r²SCAN predicts that a neutral Ti vacancy in BaTiO3 (space group Amm2) (under +2.4% of biaxial strain in the (001) plane, 30-atom cell) has a net spin moment of the cell of 4 μB and a largest spin moment on one atom of 0.395 μB. r²SCAN gives substitutional P on the Te site in Rb2NiTe2 (space group No. 12) (1 in 14) a net spin moment of the cell of 1 μB and a largest spin moment on one atom of 0.344 μB. PBE predicts that a neutral Zr vacancy in Li2ZrN2 (space group P-3m1) (45-atom cell) (remark: doubtful: the moment doesn't fit the electron count, so bands are partly filled on this k-mesh) has a net spin moment of the cell of 1.874 μB and a largest spin moment on one atom of 0.175 μB. PBE gives substitutional Ti on the Al site in YInAlN3 (space group No. 156) (1 in 9) (remark: doubtful: the moment doesn't fit the electron count, so bands are partly filled on this k-mesh) a net spin moment of the cell of 0.570 μB and a largest spin moment on one atom of 0.290 μB. r²SCAN predicts that a neutral vacant Y site (site 1 of 2) in ordered YTa0.5Nb0.5O4 (space group No. 5) (24-atom cell) has a net spin moment of the cell of 3.001 μB and a largest spin moment on one atom of 0.576 μB. PBEsol predicts that a neutral vacant N site (next to 1 Al and 3 Ga) in GaAl2N3 (space group No. 156) (24-atom cell) (remark: doubtful) has a net spin moment of the cell of 0.121 μB and a largest spin moment on one atom of 0.005 μB. SCAN predicts that substitutional Sb on the Ge site (site 1 of 2) in ordered Hf0.5Ti0.5GeO4 (space group No. 119) (1 in 4) (remark: doubtful: the moment doesn't fit the electron count, so bands are partly filled on this k-mesh) has a net spin moment of the cell of 0.778 μB and a largest spin moment on one atom of 0.150 μB. PBE predicts that a neutral Cd vacancy (site 5 of 6) in Cd6SSe5 (space group Cm) (24-atom cell) (remark: doubtful) has a net spin moment of the cell of 0.333 μB and a largest spin moment on one atom of 0.076 μB.